{"compound": "RhMnSrGe2", "space_group": "I-4m2, tetragonal", "system": "(100) slab, 6.2 Å thin film", "method": "GGA-PBEsol", "electron work function [eV]": 3.7}
{"compound": "GaIrGe2", "space_group": "Cmcm, orthorhombic", "system": "(010) slab, 12.8 Å thin film", "method": "r²SCAN", "electron work function [eV]": 4.7}
{"compound": "Cu2NiPd", "space_group": "R-3m, rhombohedral", "system": "(11-20) slab, 3.9 Å thin film", "method": "HSE", "remark": "doubtful", "electron work function [eV]": 4.4}
{"compound": "SnZr4C2Sb", "space_group": "P-6m2, hexagonal", "system": "(11-20) slab, 8.4 Å thin film", "method": "HSE", "electron work function [eV]": 3.7}